At the r2SCAN meta-GGA level, Y3Mg3PtAl2 in P-62m shows an unscreened Drude ħω_p of 3.23 eV, an unscreened plasma energy (minimum over polarisation directions) of 2.55 eV, an energy of the lowest-lying plasmon of 12.09 eV, a localized surface plasmon resonance quality factor −ε1/ε2 at 633 nm of 0.40, a percentage of solar radiation absorbed by an opaque slab of 40 % and a luminous transmittance of a 10 nm thick film of 28 %.
At the r2SCAN meta-GGA level, TiMoGe4 in #65 shows an unscreened Drude ħω_p of 4.72 eV, an unscreened plasma energy (minimum over polarisation directions) of 4.20 eV, an energy of the lowest-lying plasmon of 19.17 eV, a percentage of solar radiation absorbed by an opaque slab of 43 %, a luminous transmittance of a 10 nm thick film of 18 % and a hyperbolic spectral bandwidth Δ(ħω) of 0.00 eV.